First-principles data

Calculations on LaMg₃Pd₂ [P6/mmm] with DFT-r2SCAN yield a magnetization M of 0.08 μ_B/atom.
With DFT-r2SCAN, we obtain for ScHfN₂ [P4/nmm] a magnetization M of 0.00 μ_B/atom.
With r²SCAN+rVV10, we obtain for Ag₄Hg₃ZnAu₄O₁₆ [P-4] a magnetization M of 0.00 μ_B/atom.
Calculations on LiCaMgAsTe [P3m1] with DFT-r2SCAN yield a magnetization M of 0.00 μ_B/atom.
With DFT-r2SCAN, we obtain for V2Co3Sn2 [I4/mmm] (remark: the magnetic order is undecided) a magnetization M of 0.01 μ_B/atom.
Calculations on K₂NaAgAl₄S₈ [P-1] with r²SCAN+rVV10 yield a magnetization M of 0.00 μ_B/atom.
Calculations on Fe₃Co₄ [R-3] with DFT-r2SCAN yield a magnetization M of 2.33 μ_B/atom.
Calculations on Pd2Cu11Zn7 [Pmmm] with DFT-r2SCAN yield a magnetization M of 0.00 μ_B/atom.
Calculations on mercury indium selenide [Fd-3m] with r²SCAN+rVV10 yield a magnetization M of 0.00 μ_B/atom.
With DFT-PBEsol, we obtain for HfZrGa₆ [I4mm] a magnetization M of 0.00 μ_B/atom.
Calculations on Sn₇Ir₃O₂₀ [Cmmm] with DFT-r2SCAN yield a magnetization M of 0.00 μ_B/atom.
Calculations on MgCd2Sb2 [I41/acd] with r²SCAN+rVV10 yield a magnetization M of 0.00 μ_B/atom.
Calculations on LiNi6O7 [R-3] with DFT-r2SCAN yield a magnetization M of 0.00 μ_B/atom.
Calculations on Cs3CuO3 [Pbca] with r²SCAN+U yield a magnetization M of 0.00 μ_B/atom.
With revTPSS, we obtain for PaNbO₅ [Pnma] a magnetization M of 0.00 μ_B/atom.
Calculations on ScZrPd₆ [P4/mmm] with DFT-r2SCAN yield a magnetization M of 0.00 μ_B/atom.